compound & case & theory & remark & result \\
\hline
bilayer of α-In2Se3 (fourfold side down) on α-In2Se3 (fourfold side up) sliding from AcBbA BaAcB to AcBbA CbBaC stacking & sites lettered from the bottom, anions in capitals & optB86b-vdW & not checked against measurements & in-plane lattice constant held at the single-layer value 4.047 angstrom \\
3-layer stack of H-MoTe2 in AbA BcB CbC stacking & sites lettered from the bottom, anions in capitals & r2SCAN+rVV10 & - & in-plane lattice constant held at the single-layer value 3.536 angstrom \\
untwisted (0°) bilayer InSe under in-plane interlayer translation from AbbA BccB to AbbA CaaC & under a vertical pressure of 4 GPa, sites lettered from the bottom, anions in capitals & optB86b-vdW & not checked against measurements & in-plane lattice constant held at the single-layer value 4.022 angstrom; change in the potential step ΔV = V(vacuum above) − V(vacuum below) 31.5 mV; half the magnitude of the change in 2D out-of-plane polarization on switching 0.140 pC/m; 2D elastic stiffness constant C$_{11}$ of the monolayer 52.7 N/m; 2D elastic stiffness constant C$_{12}$ of the monolayer 14.4 N/m \\
5-layer WSe$_2$ with AbA BcB AbA BaB AbA stacking & sites lettered from the bottom, anions in capitals & LDA & not checked against measurements & in-plane lattice constant held at the single-layer value 3.252 angstrom; electrostatic potential difference (vacuum above minus vacuum below) -1.1 mV; out-of-plane polarization P_2D (positive upward) -0.010 pC/m \\
an antiparallel bilayer of SnS2 sliding from AbC AcB to AbC BaC stacking & at -2% biaxial strain, sites lettered from the bottom, anions in capitals & r2SCAN+rVV10 & not checked against measurements & in-plane lattice constant held at that of the equally strained single layer 3.582 angstrom; change in the potential step ΔV = V(vacuum above) − V(vacuum below) -4.2 mV; half the magnitude of the change in 2D out-of-plane polarization on switching 0.019 pC/m; binding energy per area between adjacent layers 15.77 meV/Å^2; interlayer sliding barrier 14.45 meV per unit cell; areal sliding energy barrier 1.300 meV/Å^2 \\
4L WS$_2$ with the stacking sequence AbA-CaC-AcA-CaC & sites lettered from the bottom, anions in capitals & r2SCAN+rVV10 & - & in-plane lattice constant held at the single-layer value 3.173 angstrom \\
3-layer stack of BN in Ab Bc Ca stacking & sites lettered from the bottom, anions in capitals & optB86b-vdW & not checked against measurements & in-plane lattice constant held at the single-layer value 2.510 angstrom; interlayer binding energy per van der Waals gap 24.95 meV/Å^2; electrostatic potential difference (vacuum above minus vacuum below) 284.7 mV; out-of-plane polarization P_2D (positive upward) 2.521 pC/m \\
a 3-layer stack of MoSe2 in AbA BcB CbC stacking & sites lettered from the bottom, anions in capitals & rev-vdW-DF2 & not checked against measurements & in-plane lattice constant held at the single-layer value 3.294 angstrom; interlayer binding energy per van der Waals gap 22.78 meV/Å^2; electrostatic potential difference (vacuum above minus vacuum below) -54.6 mV; out-of-plane polarization P_2D (positive upward) -0.483 pC/m \\